Fe₆Co₄NiPd [C2/m] by PET-OMat-S (machine-learned potential) (remark: doubtful: the cell and its end members may not have kept one structure) → ΔE_mix vs. Cmmm Fe₃Co₂Ni and Cmmm Fe₃Co₂Pd 10.57 meV/atom